Q: What does r²SCAN give for rhombohedral pyrochlore La₃Zn₂Sb₃O₁₄?
A: The electron band mass is 0.39 m_e.

Task: estimate the HSE result for monoclinic CsBaCuBr₄ (space group P2₁/m, No. 11).
Answer: computed E_g 4.10 eV